BeTlCl3 (C2/m, monoclinic), (001) surface plane, 10.5 Å film by r2SCAN+SOC (remark: doubtful: it includes the strain energy of another functional's geometry) -> surface energy 0.05 J/m2
CaPtGe (P21/c, monoclinic), (001) surface plane, 10.5 Å film by HISS (remark: doubtful: it includes the strain energy of another functional's geometry) -> surface energy 1.41 J/m2
Sr2MgPt2Sn3 (Cm, monoclinic), (010) surface plane, 6.6 Å film by r²SCAN -> surface energy 0.95 J/m2
WRhPtNi (I-4m2), (100) surface, 7.6 Å film by rev-vdW-DF2 (remark: doubtful: it includes the strain energy of another functional's geometry) -> surface energy 3.02 J/m2